Measurements on GaN (P63mc) find an ionisation energy of 7.5 eV (p-type; sum of electron affinity and band gap).
Task: estimate the PBE result for the (110) surface of zinc-blende GaN [F-43m] (6.4 Å film).
Answer: ionization potential 5.67 eV

Task: estimate the PBE+D3 result for a (11-20)-oriented Ga<sub>2</sub>Al<sub>3</sub>As<sub>4</sub>Sb surface [R3m] (4.1-Å-thick slab).
Answer: ionization potential 5.21 eV

Task: estimate the PBE result for the (11-20) surface of CdInAlO4 [R3m] (5.0 Å film).
Answer: ionization potential 5.59 eV

Task: estimate the PBE result for a (11-20)-oriented CaMg<sub>2</sub>Bi<sub>2</sub> surface [P-3m1] (7.2-Å-thick slab).
Answer: ionization potential 4.24 eV